First-principles data

[r²SCAN] Ta3Hg2C2 [R-3m]: crystallographic density D_x = 15.21 g/cc, cohesive energy = 6.07 eV/atom, total DOS at the Fermi energy = 0.491 per eV per atom
[r²SCAN] SnGaNi(01-15) surface [R-3m, rhombohedral], spin-restricted: vacuum work function = 4.43 eV
[the study of a defect (r2SCAN, against HSE06's band edges)] calcium ferrite-type CaAl2O4 [Pnma, orthorhombic], Ag interstitial defect: formation energy of the defect with the Fermi level at mid-gap, under growth conditions that favour it = 8.80 eV, formation energy of interstitial Ag at mid-gap, referenced to elemental Ag = 8.80 eV
[r2SCAN+rVV10] Ge2As2S6ClF(0 1 0) surface [Cm, monoclinic]: CBM depth below vacuum (semi-local functional) = 3.63 eV, ionization energy (IE) calculated with a semilocal XC functional = 5.96 eV
[r2SCAN+rVV10] PbBaTe2 [I4_1/amd, tetragonal]: crystallographic density D_x = 6.41 g/cc, formation energy with respect to competing phases = 41 meV atom⁻¹, cohesive energy = 3.84 eV/atom
[r2SCAN+rVV10] Sc3CsTe4(0001) surface [P-3m1, trigonal]: vacuum work function = 1.89 eV
[r²SCAN] Nb5Cs2O8 [P4/mmm, tetragonal]: incompressibility = 89 GPa
[HSE] Pd2Zn35O39 [P3, trigonal]: calculated E_g = 2.18 eV
[r²SCAN] VCu2CsTe4 [Ama2, orthorhombic]: calculated E_g = 0.74 eV
[r2SCAN+U] CuNiVO4 [Imma]: atomic volume = 10.3 Å^3/atom
[r2SCAN+U ΔSCF, scaled to measurement] Cs3Y2I9 [C2/c]: estimated lowest 4f→5d absorption energy of Ce³⁺ = 3.01 eV
[r2SCAN+rVV10] Mg9Sb2AsN3 [P-3m1]: crystallographic density D_x = 4.06 g/cc, formation energy with respect to competing phases = 6 meV atom⁻¹, cohesive energy = 3.45 eV/atom
[r²SCAN] Sn2ZnNiYb2 [Pmc2_1, orthorhombic]: crystallographic density D_x = 9.16 g/cc, formation energy with respect to competing phases = 19 meV atom⁻¹, cohesive energy = 3.36 eV/atom, total DOS at the Fermi energy = 0.81 per eV per atom
[HSE] TiAl2ZnN4 [Pc, monoclinic]: calculated lowest direct bandgap = 4.67 eV
[r²SCAN] Heusler Rh2MnSn [Fm-3m], (331) surface: vacuum work function = 4.32 eV
[r2SCAN+rVV10] WNa5SbSe8 [I-4m2, tetragonal]: atomic volume = 26.7 Å^3/atom
[the study of adsorption in HSE06 (starting from r2SCAN's structures)] ordered Hf0.75Zr0.25O2(0 0 1) surface [I-42m, tetragonal] (remark: on one of two sides that nearly tie): HSE06 adsorption energy of F = 1.40 eV
[r2SCAN0] Mg16Si7PoO32 [P-43m]: crystallographic density D_x = 4.05 g/cc, formation energy with respect to competing phases = 66 meV atom⁻¹
[r²SCAN] W6Gd2Ba2Si6C3I [P4/mmm, tetragonal]: formation energy per atom = -0.46 eV/atom
[GW (G₀W₀@r2SCAN)] AcTlTe2 [R-3m, rhombohedral], start: r²SCAN: calculated E_g = 2.11 eV
[HSE] BaAl2O4 [R-3m]: calculated E_g = 5.27 eV; vs lab value: BaAl2O4 (P63): band gap 5.8 eV (approximate)
[r²SCAN] Ti29N30 [P3m1, trigonal]: formation energy per atom = -1.89 eV/atom
[r²SCAN] Na2CsP11 [R32, rhombohedral]: incompressibility = 18 GPa
[DD-r2SCANH with spin-orbit coupling] ZnBe3Te4 [P3m1]: calculated E_g = 2.60 eV